First-principles data

LAK ΔSCF on r²SCAN geometries predicts that an O atom (of a hydroxyl; neighbours Ga at 1.87 Å (which has 4 O), In at 2.24 Å (6 O); H at 1.019 Å; 1.02 Å from the defect) at interstitial H (charge -1; as a hydroxyl; nearest metals Ga at 2.2 Å, Zn at 2.4 Å, In at 2.7 Å, Ga at 2.8 Å and Zn at 2.9 Å) in InGaZnO4 in a low-density amorphous state at 5.53 g/cm³ (remark: a learned potential made the glass; metals trap two of the electrons, and in HSE06 such forms are almost never as stable as charge +1; includes a lasting rearrangement of the glass; without the cell's charged background, about 0.2 eV higher per unit of positive charge) has a core-level O 1s binding-energy shift (relative to its element's mean in the defect-free film) of 1.14 eV. PBEsol ΔSCF on r²SCAN geometries predicts that a substitutional P impurity at the Si site in quartz (silicon dioxide) [P3221] (charge +1, atom: O with 1 P at 1.53 Å and 1 Si at 1.67 Å, 1.5 Å from the defect) (remark: such values missed their lab check) has a core-level O 1s binding-energy shift (relative to the perfect crystal) of 2.36 eV. HSE06 ΔSCF on r²SCAN geometries gives an O atom (neighbours Zn at 1.92 Å (which has 4 O), In at 2.03 Å (6 O), In at 2.13 Å (6 O); 3.4 Å from the defect) at an O vacancy (charge 0; the missing O was bonded to 2 In and 2 Zn; nearest metals In at 1.3 Å, In at 1.8 Å, Zn at 2.3 Å, Zn at 2.7 Å and Ga at 3.5 Å) in amorphous phase of In-Ga-Zn-O with 2:1:1 cation stoichiometry (remark: not checked against measurements; a learned potential made the glass; includes a lasting rearrangement of the glass) a core-level O 1s binding-energy shift (relative to its element's mean in the defect-free film) of -0.75 eV. r²SCAN ΔSCF on HSE06 geometries gives an O atom (bonded to 2 Si at 1.62 to 1.68 Å with an angle of 124°; 0.2 Å into the Si from the interface) in a stack of Si4O5N2/Si(001) interface (remark: atoms' shifts narrowly missed their lab check; one small model of the interface; includes this model's interface dipole) a core-level O 1s binding-energy shift (relative to the mean line inside the amorphous Si4O5N2) of -1.12 eV.